First-principles data

Formula	System	Functional	Remark	XPS chemical shift of Si 2p3/2 vs. Si bonded to 4 H in SiH4(g) (adsorbate-free surface work function added) [eV]
clean (110) surface of molybdenum	Si atom (bonded to 3 H, and to 3 Mo of the surface) of intact adsorbed SiH3, coverage 0.89 per nm²	PBEsol ΔSCF on r²SCAN+rVV10 geometries	not checked against measurements; at best metastable, as a reacted form is lower	-2.58